Simulation summary

1. hydroxylated m-HfO2(-111) with terminal and bridging OH coverages of 2.3 and 2.3 nm⁻², F atom (bonded to C, and to Hf of the surface) of intact adsorbed CHF3, adsorbate coverage of 0.76 per nm²: HSE06 ΔSCF on r2SCAN+rVV10 geometries (remark: its lab check passed, but had no case like this) F 1s BE (vs. E_vac of the adsorbate-free surface, one-point calibration to experiment) 693.37 eV
2. gaseous Mg(EtCp)2, name: bis(ethylcyclopentadienyl)magnesium: B2GP-PLYP-D3(BJ)//ωB97X-D3(BJ) (remark: not checked against measurements; the ion is at best metastable) adiabatic electron affinity (AEA) -0.29 eV, E(neutral) − E(anion) at the anion's equilibrium geometry 0.88 eV
3. reaction SiFBrI(g) + e⁻ → SiBrI⁻(g) + F(g): r2SCAN-D4//ωB97X-D3(BJ) (remark: not checked against measurements) thermochemical threshold at 0 K 3.14 eV
4. gaseous GaH2I⁺, doublet, cation of: dihydridoiodogallium: ωB97X-D3(BJ) Hirshfeld charge q(Ga) 0.60 e, Hirshfeld charge per H atom -0.04 e, Hirshfeld charge q(I) 0.47 e, Hirshfeld spin density on Ga 0.02, Hirshfeld ρ_s per H atom 0.01, Hirshfeld spin density on I 0.95
5. Si–Ge bond-breaking reaction in the etching of SiGe by aqueous OH⁻ with N(CH3)4⁺, modeled by the Si(GeH3)(OH)2-GeH3 cluster, 3 extra explicit H2O, [preassociated etchant] = 1 M, associative mechanism: ωB97M-V/SMD//B3LYP-D4 (remark: this method missed its lab check) Gibbs free energy of association of the separated reactants into the reactant complex at 25 °C -21.2 kJ/mol, G_rel of the 1st TS (forming Si–O bond, 25 °C, zero at separated reactants) 29.2 kJ/mol, Gibbs energy change from the separated reactants to the first intermediate (adduct) at 25 °C -13.4 kJ/mol, Gibbs free energy of TS2 (Si–Ge bond cleavage) relative to the separated reactants at 25 °C -10.5 kJ/mol, second-intermediate free energy referenced to the free reactants (bond broken, entering group bonded to the centre, 25 °C) -53.8 kJ/mol, ΔG(separated reactants → H-transfer TS3) at 25 °C -37.4 kJ/mol
6. organosilica glass (SiCOH) with Si:CH3 = 3:2 (model composition Si27C18O45H54), reaction Si-O + HF → Si-F + H-O of one molecule with one Si-O bond, attack on Si bonded to 3 O and 1 C, cleaving one typical 1.63 Å bond to O that bridges 2 Si at 148°: r2SCAN+rVV10 (remark: the glass is a bond-switching model; the highest of 2 saddles) ΔZPE‡ relative to the separated gas molecule and glass host 0.03 eV
7. hydroxylated α-Al2O3(0001), with 15.3 bridging OH per nm², F atom (bonded to Al; accepting 2 H bonds from O) of intact adsorbed AlMe2F, coverage 0.73 per nm²: PBEsol ΔSCF on r2SCAN+rVV10 geometries (remark: not checked against measurements) core-level F 1s binding-energy shift (relative to F bonded to Al in gaseous AlMe2F) -1.96 eV
8. SiH4(ad) + F(ad) → SiH3(ad) + HF(ad) on IrSi(011) (Si termination, b < a < c): rev-vdW-DF2 (remark: this method missed its lab check) E_act vs. separately adsorbed reactants 1.72 eV
9. second transition state in the aqueous cleavage of the Zr-O bond of ZrF3-OZr(OH)3 (a cluster model of ZrO2) by H2O2 (keeping its O-O bond), 3 further explicit waters, etchant at 1 mol/L, a path on which the metal first binds the new group; at this point: H transfer: ωB97M-V/SMD//B3LYP-D4 Wiberg bond order (WBO) of the zirconium–oxygen bond to the leaving group 0.53, intrinsic atomic orbital (IAO) charge on the Zr center 1.91 e, IAO charge q(O) of the leaving atom -0.83 e
10. gas-phase reaction Al(CH3CH(CH3)O)(CH3)2 + cyclo[OSiH2OSiH2OSiH2OSiH2] → Al(OSiH2OSiH2OSiH2OSiH2OCH(CH3)2)(CH3)2, second reactant: a molecular model of a siloxane ring of four Si; surface modeled: silica: ωB97M-V//ωB97X-D3(BJ) (remark: not checked against measurements; the new group bends back onto the metal, which a surface may not allow; the bond is only partly broken in the product) 298 K reaction enthalpy -110.8 kJ/mol, ΔG of reaction at 100 °C and 1 bar -27.9 kJ/mol, ΔG of reaction at 200 °C and 1 bar -6.7 kJ/mol, ΔG of reaction at 300 °C and 1 bar 14.1 kJ/mol, ΔG of reaction at 400 °C and 1 bar 34.6 kJ/mol
11. gas-phase reaction CrO2(OiPr)2 → CrO2(OH)(OiPr) + propene: r2SCAN-D4//PBE0-D3(BJ) (remark: not checked against measurements) ΔH_298K for the reaction 86.8 kJ/mol
12. NbAs [I41md], free-standing 0.59 nm thick (001) film, 4 atomic layers, unlike faces with the top one Nb-terminated, with 8.3 N atoms/nm² adsorbed in an ordered layer on the top face, 300 K, current along the less conductive in-plane <100> axis: PBEsol on rescaled r2SCAN geometries (remark: not checked against measurements) G_ball/W (ΔE_F = -0.2 eV) 5.07 G₀/nm, G_ball/W (ΔE_F = -0.1 eV) 6.03 G₀/nm, G_ball/W (ΔE_F = +0.1 eV) 4.02 G₀/nm, G_ball/W (ΔE_F = +0.2 eV) 3.30 G₀/nm